DFT results

| compound | space group | case | method | result | expt. |
|---|---|---|---|---|---|
| NiAs-type MnSb | P63/mmc | (10-10) surface, 3.5 Å film | PBEsol | DOS near E_F (about ±0.2 eV) 0.463 states/eV per atom; spin polarization P close to the Fermi level -38.58 %; maximum local spin moment 3.421 μ_B | - |
| elemental ruthenium (Ru) | - | (0001)-oriented surface, d_slab = 10.6 Å | LDA (VWN)+SOC | calculated electronic band gap 0.0 eV | bulk Ru (hexagonal, P63/mmc): band gap 0 eV (a metal, no gap) |